PBEsol run on nickel monoaluminide (NiAl) in Pm-3m, Ni vacancy (VNi) (remark: the same calculation in r2SCAN missed its lab check on diffusion in compounds) finished: E_f,eff (300 °C, stoichiometric composition) = 0.67 eV
r2SCAN run on bixbyite In2O3 in Ia-3, N on O's site next to a vacancy of O, charge +1, atom: N with 4 In at 2.10 to 2.23 Å, part of the defect finished: QTAIM atomic charge of N in the ground state = -1.46 e